At the r²SCAN+rVV10 level, a Ru(0001)/Ga2O3(11−20) (corundum type) stack shows an interfacial spacing d of 2.04 angstrom.
At the r²SCAN+rVV10 level, a Fe(110)/TaN(110) (rock salt type) stack shows an interfacial spacing d of 1.85 angstrom.
According to r²SCAN+rVV10, Cu(001) on LiGaO2(100) (β-NaFeO2 structure) has an interfacial spacing d of 1.91 angstrom.
According to r²SCAN+rVV10, a CuZn(110)/orthorhombic perovskite-structured NaTaO3(001) stack has an interfacial spacing d of 2.51 angstrom.
According to r²SCAN+rVV10, Ta(110) on AlF3(10−10) (rhombohedral trifluoride structure) has an interfacial spacing d of 1.90 angstrom.
According to r²SCAN+rVV10, a Sn(100)/rock salt-structured CaO(001) stack has an interfacial spacing d of 2.95 angstrom.
According to r²SCAN+rVV10, Ta(110) on LaAlO3(11−20) (rhombohedral perovskite structure) has an interfacial spacing d of 1.58 angstrom.
At the r²SCAN+rVV10 level, a Cu(111)/paratellurite-structured TeO2(100) stack shows an interfacial spacing d of 2.06 angstrom.